Computed values

r2SCAN+rVV10 run on Co2 Ga1 Hg3 Ni2 (space group Fmmm, #69) (remark: doubtful: it includes the strain energy of another functional's geometry) finished: ΔH_mix relative to CoNiGa₂ (P4/mmm) and CoNiHg₂ (P4/mmm) = 75.73 meV atom⁻¹